Simulation summary

Sr and Ti co-doped wurtzite GaN (8.33% and 8.33% of cation sites, respectively), zero stress, one Ga40Sr4Ti4N48 special quasirandom structure (SQS), single-domain / r2SCAN+rVV10 (remark: not checked against measurements) / e33: 0.84 C m⁻² / e31: -0.34 C m⁻² / e15: -0.32 C m⁻² / effective thin-film piezoelectric coefficient e31,f: -0.63 C m⁻²
polar orthorhombic (Pca21) ZrO2 with La on 6.25% of the cation sites and F on 3.12% of the anion sites, stress-free, one quasi-random Zr30La2O62F2 cell, single domain, axis 1 the long one and 3 along the polarization as counted from fluorite / DFT-LDA (remark: not checked against measurements) / e33: -1.77 C m⁻² / e31: -1.18 C m⁻² / e32: -1.45 C m⁻² / e15: -0.15 C m⁻² / e24: 0.84 C m⁻²
ZrO2 in the polar orthorhombic (Pca2₁) phase with anion-site N (6.25%) and compensating vacancies on 3.12% of the O sites, mechanically free, Zr32O58N4 cell, monodomain, long axis as 1, polarization as 3, sign of P taken from the fluorite reference / r²SCAN (remark: not checked against measurements; the polar phase is strongly distorted; a more distorted form of the stress-free polar phase is lower) / e33: -0.26 C m⁻² / e31: -0.73 C m⁻² / e32: -0.93 C m⁻² / e15: 0.05 C m⁻² / e24: 1.02 C m⁻²
wurtzite GaN with Lu on 33.3% of the cation sites, (0001) film at -2% biaxial strain, one quasi-random Ga32Lu16N48 cell, single domain / DFT-LDA (remark: not checked against measurements) / e33: 1.16 C m⁻² / e31: -0.60 C m⁻² / e15: -0.43 C m⁻² / effective thin-film piezoelectric coefficient e31,f: -1.18 C m⁻²
wurtzite-type AlN with scandium on 41.7% of the cation sites, segregated to every second (0001) plane, σ = 0, Al28Sc20N48 supercell, monodomain / r2SCAN+rVV10 / e33: 1.97 C m⁻² / e31: -0.59 C m⁻² / e15: -0.30 C m⁻² / effective thin-film piezoelectric coefficient e31,f: -1.80 C m⁻²
polar orthorhombic (Pca21) HfO2 with Pr on 6.25% of the cation sites and compensating vacancies on 1.56% of the O sites, stress-free, one quasi-random Hf30Pr2O63 cell, single domain, axis 1 the long one and 3 along the polarization as counted from fluorite / DFT-LDA (remark: not checked against measurements) / e33: -1.57 C m⁻² / e31: -1.22 C m⁻² / e32: -1.42 C m⁻² / e15: -0.17 C m⁻² / e24: 0.67 C m⁻²
wurtzite GaN alloyed with Sc at 66.7% of the cation sites, zero stress, one Sc32Ga16N48 special quasirandom structure (SQS), single-domain / HSE (remark: not checked against measurements) / e33: 5.07 C m⁻² / e31: -0.83 C m⁻² / e15: -0.03 C m⁻² / effective thin-film piezoelectric coefficient e31,f: -4.99 C m⁻²
wurtzite GaN with Ca on 8.33% of the cation sites and Hf on 8.33% of the cation sites, (0001) film at -2% biaxial strain, one quasi-random Ga40Ca4Hf4N48 cell, single domain / r²SCAN (remark: not checked against measurements) / e33: 0.68 C m⁻² / e31: -0.58 C m⁻² / e15: -0.42 C m⁻² / effective thin-film piezoelectric coefficient e31,f: -0.81 C m⁻²